Crystal	Symmetry	Method	Net magnetic moment [μB per atom]
BaOsF6	R-3	DFT-r2SCAN	0.25
Tl3Np2VS6	C2/m	DFT-r2SCAN	0.83
Ir2Am2SrBa3O12	P-4	DFT-r2SCAN	0.40
InZn2TeO6	C2/c	DFT-r2SCAN	0.00
PuHfO3	Pnma	DFT-r2SCAN	0.00
Co3TaSc2	Cmmm	DFT-r2SCAN	0.36
Cr2AlS4	Fd-3m	DFT-r2SCAN	0.97
Pd4FeCr	P4/mmm	DFT-r2SCAN	0.00